Computed values

Co5 Ti4 W1 (No. 123) | r2SCAN | Fermi-level DOS including spin-orbit effects 0.54 per eV per atom | spin-orbit-corrected cohesive energy E$_{coh}$ 5.22 eV/atom
Nb2 Pd1 Sn1 (No. 71) | r2SCAN | Fermi-level DOS including spin-orbit effects 0.72 per eV per atom
Ca2 Ga1 Ge3 Ir4 (No. 115) | r2SCAN | Fermi-level DOS including spin-orbit effects 0.40 per eV per atom
Ag2 Au3 Mg1 (No. 65) | r2SCAN | Fermi-level DOS including spin-orbit effects 0.27 per eV per atom
Co1 Ni6 Pt1 (No. 187) | r2SCAN | Fermi-level DOS including spin-orbit effects 1.50 per eV per atom | spin-orbit-corrected cohesive energy E$_{coh}$ 4.64 eV/atom
Al4 Co5 Hf1 (No. 123) | r2SCAN | Fermi-level DOS including spin-orbit effects 0.26 per eV per atom | spin-orbit-corrected cohesive energy E$_{coh}$ 4.82 eV/atom
MgHfCo2 (P4/mmm) | r2SCAN | Fermi-level DOS including spin-orbit effects 0.29 per eV per atom | spin-orbit-corrected cohesive energy E$_{coh}$ 4.41 eV/atom
Rb2ThPaTe4 (P2/m) | r2SCAN+rVV10 | Fermi-level DOS including spin-orbit effects 0.54 per eV per atom